Calculated properties

Q: What does DFT (r2SCAN) give for a substitutional Br impurity at the Cl site (BrCl) in a sheet of CdClI (1 of 12 replaced)?
A: The electron affinity χ is 3.4 eV.

Task: estimate the DFT-PBEsol result for a neutral Ag-on-Ti antisite (AgTi) in TiRuAgAl intermetallic (I-4m2, no. 119) (36-atom supercell).
Answer: DOS near EF (about ±0.4 eV) 0.510 states/eV per atom

Task: estimate the hybrid DFT (HSE06) result for a neutral C-on-N antisite (C_N) (site 3 of 3) in C2N3VZr4 (Imm2, no. 44) (pure-element reservoirs, 30-atom supercell) (remark: doubtful: it includes the strain energy of another functional's geometry).
Answer: formation enthalpy 1.5 eV

Q: What does SevenNet-0 (machine-learned potential) give for Co3Ga2Al2 intermetallic (R-3m, no. 166)?
A: The C44 is 34.57 GPa, the ν (Hill average) is 0.360, the aggregate compressional wave velocity VP is 5.635 km/s, the transverse sound velocity vt of the polycrystalline aggregate is 2.632 km/s and the Debye temperature from elastic constants is 375.0 K.

Q: What does DFT-PBEsol give for TiMnGaC (titanium manganese gallium carbide) (P6_3mc, no. 186) (remark: doubtful)?
A: The magnetic moment per atom is 0.2 Bohr magnetons per atom.

Q: What does hybrid DFT (HSE06) give for Al4AsIn2Sb5 (P1, no. 1)?
A: The theoretical maximum gap around the Fermi energy is 0.980 eV and the theoretical energy gap between occupied and unoccupied states is 0.980 eV.

Q: What does DFT-PBEsol give for a substitutional Si impurity at the B site (SiB) in B3CsH3 (Fm-3m, no. 225) (1 of 24 replaced) (remark: doubtful)?
A: The total spin magnetic moment of the cell is 0.251 Bohr magnetons and the highest spin magnetic moment among all atomic sites is 0.022 Bohr magnetons.

Q: What does optB88-vdW give for Mn substituting for Ge in Cd2GeAs4 (Pnma) (1 in 4) (remark: doubtful: it includes the strain energy of another functional's geometry)?
A: The energy of substitution is 1.1 eV.

Task: estimate the DFT-PBEsol result for Mg5Ga4Al4 intermetallic (I4/m, no. 87).
Answer: atomic volume 19 Å3/atom

Task: estimate the BEEF-vdW result for a substitutional P impurity at the S site (PS) (next to 2 Cr) in LaCrS3 (lanthanum chromium sulfide) (Pnma, no. 62) (1 of 24 replaced).
Answer: total spin magnetic moment of the cell 23 Bohr magnetons and highest spin magnetic moment among all atomic sites 2.918 Bohr magnetons

Q: What does mBEEF give for a sheet of Hf2TaSn2Se10 (C2/m) (2 layers)?
A: The theoretical Eg is 0.0 eV.

Q: What does DFT (LDA) give for a neutral Sr-on-Ba antisite in BaSrTe2 (P4/mmm) (32-atom cell, from the pure elements) (remark: doubtful: it includes the strain energy of another functional's geometry)?
A: The formation enthalpy is 0.2 eV.